Computed values

According to r2SCAN, K3CsGe9 in I4mm, tetragonal has an elastic shear modulus of 6 GPa and an elastic modulus of 16 GPa.
According to r²SCAN+rVV10, indium tantalate (010) with a molybdenum(110) overlayer (remark: this method failed a lab check: a work of adhesion's change between two substrates) has an interface separation energy of 2.28 J/m2, a work of adhesion (limited to the metal's work of cohesion) of 2.28 J/m2 and an angle of contact of 109 °.
According to r²SCAN+rVV10, the trigonal lanthanum oxide (0001)/trigonal CaZn2P2(0001) interface has a work of separation per unit area of 1.57 J/m2, a d_min (film–substrate) of 2.04 Å and an interface dipole potential of -1.75 eV.
At the r2SCAN level, the (100) AlOs2Ta5Zr4 surface in Amm2, orthorhombic shows a surface energy of 2.47 J/m2.
According to r²SCAN+rVV10, the rhombohedral potassium lutetium sulfide (10-11)/rhombohedral GST124(0001) interface has a work of separation per unit area of 0.230 J/m2, a d_min (film–substrate) of 3.32 Å and an interface dipole potential of -0.641 eV.
At the r²SCAN with HSE06 band edges level, Sc on BAs(001) (remark: this method failed a lab check: a barrier's change between two contacts on one III–V crystal; this method failed a lab check: a barrier's change between two nitrides or other such compounds on Si or Ge) shows an n-type Schottky barrier of 0.748 eV and a p-type Schottky barrier of 1.01 eV.
According to r²SCAN+rVV10 with HSE06 band edges, the titanium dioxide (110) (P42/mnm)/zinc-blende boron nitride (110) interface has an E_v(TiO2) - E_v(BN) of -0.958 eV and an E_c(TiO2) - E_c(BN) of -3.38 eV.
According to r²SCAN+rVV10 with HSE06 band edges, a hexagonal cobalt(0001)/trigonal aluminum phosphate (0001) stack (remark: this method failed a lab check: a barrier's change between two metals on one substrate) has an n-type Schottky barrier of 2.94 eV and a p-type Schottky barrier of 4.91 eV.
According to r²SCAN+rVV10, the cubic boron arsenide (110)/cubic scandium oxide (100) interface, lattice match 2 has a work of separation per unit area of 1.23 J/m2, a d_min (film–substrate) of 1.41 Å and an interface dipole potential of 1.03 eV.
At the r²SCAN+rVV10 with HSE06 band edges level, a 3C-Ag(100)/sodalite-type tetracalcium trialuminate (100) stack (remark: this method failed a lab check: a barrier's change between two metals on one substrate) shows an n-type Schottky barrier of 1.40 eV and a p-type Schottky barrier of 4.20 eV.
According to r²SCAN+rVV10, the hexagonal aluminum nitride (10-10)/rhombohedral AgScO2(01-12) interface has a work of separation per unit area of 1.32 J/m2, a d_min (film–substrate) of 1.81 Å and an interface dipole potential of 0.295 eV.
At the r2SCAN level, CaCdHf2O6 in P21/m shows a cell volume per atom of 12.6 Å^3/atom.
According to r²SCAN+rVV10 with HSE06 band edges, Fm-3m Ag(100) on Fm-3m CdO(100) (remark: this method failed a lab check: a barrier's change between two metals on one substrate) has an n-type Schottky barrier of -0.721 eV and a p-type Schottky barrier of 1.60 eV.
At the r²SCAN+rVV10 level, the cubic potassium chloride (100)/cubic barium sulfide (100) interface shows a work of separation per unit area of 0.606 J/m2, a d_min (film–substrate) of 3.16 Å and an interface dipole potential of -0.148 eV.
At the r²SCAN+rVV10 level, NiMg2O4 in Cmmm, orthorhombic (partner: Pd(001)) shows a work of adhesion to Pd(001) (r2SCAN+rVV10) of 1.68 J/m2, a wetting ratio with the palladium (001) surface calculated using r2SCAN with the rVV10 van der Waals correction of 0.40 and an interface energy with Pd(001) (r2SCAN+rVV10) of 1.79 J/m2.
According to r²SCAN+rVV10, the hexagonal rhenium(10-11)/orthorhombic titanium monosilicide (210) interface, lattice match 2 has a work of separation per unit area of 4.75 J/m2, a d_min (film–substrate) of 2.39 Å and a work function difference (Re minus TiSi) of 0.689 eV.
At the r²SCAN+rVV10 with HSE06 band edges level, the cuprite cuprous oxide (111)/hexagonal molybdenum ditelluride (0001) interface shows an E_v(Cu2O) - E_v(MoTe2) of 0.0587 eV and an E_c(Cu2O) - E_c(MoTe2) of 0.802 eV.
At the r2SCAN level, Nd2PtAl3 in R-3m (remark: the crystal is unstable) shows a −ΔE for reaction with Mg(s) of 0.70 eV per Mg atom.
At the r²SCAN+rVV10 level, Y5C2Te3 in P63/mmc shows a cell volume per atom of 23.5 Å^3/atom.
According to r²SCAN+rVV10 with HSE06 band edges, the trigonal magnesium antimonide (10-11)/tin selenide (100) (Pnma) interface has an E_v(Mg3Sb2) - E_v(SnSe) of 0.891 eV and an E_c(Mg3Sb2) - E_c(SnSe) of 0.426 eV.
At the r2SCAN level, W5O12 in Aem2 shows a cell volume per atom of 11.7 Å^3/atom.
At the r²SCAN+rVV10 with HSE06 band edges level, the trigonal zirconium disulfide (0001)/monoclinic aluminum niobate (001) interface shows an E_v(ZrS2) - E_v(AlNbO4) of 1.44 eV and an E_c(ZrS2) - E_c(AlNbO4) of -2.00 eV.
At the r²SCAN+rVV10 with HSE06 band edges level, a D0a Cu3Al(100)/tetragonal magnesium fluoride (100) stack (remark: this method failed a lab check: a barrier's change between two metals on one substrate) shows an n-type Schottky barrier of 2.82 eV and a p-type Schottky barrier of 6.81 eV.
At the r²SCAN+rVV10 with HSE06 band edges level, the rhombohedral iridium trifluoride (0001)/cubic silicon(111) interface shows an E_v(IrF3) - E_v(Si) of -0.936 eV and an E_c(IrF3) - E_c(Si) of 1.18 eV.